Simulation summary

## Y2RhSn(100) surface in P21/m, no. 11, 11.6 Å thick film
vdW-DF3-opt1 results
work function Φ: 3.96 eV

## VTeSe4 in C2/m, no. 12, ultrathin sheet, 2L
LDA results
work function Φ: 5.59 eV